Computed values

rhombohedral BaNiSn2 (R-3m), on the lattice of BaPdSn2 / r2SCAN+SOC / density of states within about 0.2 eV of the Fermi energy 0.404 states/eV per atom / mean Fermi velocity ⟨vF⟩ 5.314 10⁵ m/s
tetragonal VNi2Ag (P4/mmm) / PBEsol / density of states within about 0.2 eV of the Fermi energy 0.962 states/eV per atom / mean Fermi velocity ⟨vF⟩ 2.948 10⁵ m/s / arithmetic mean of the Voigt and Reuss shear moduli 60.32 GPa / Young's modulus E in the Hill approximation 163.1 GPa / single-crystal elastic constant C11 282.8 GPa / single-crystal elastic constant C12 110.8 GPa
cubic Cs2NaZnF6 (Fm-3m), at 8 GPa / OFR2 (remark: doubtful: the average over energy may be far from the value at the Fermi level itself, and can even change the other way) / density of states within about 0.2 eV of the Fermi energy 0.910 states/eV per atom
gamma-TiCu (P4/nmm), +2.4% biaxial strain in the (100) plane / WC / density of states within about 0.2 eV of the Fermi energy 0.633 states/eV per atom / mean Fermi velocity ⟨vF⟩ 3.823 10⁵ m/s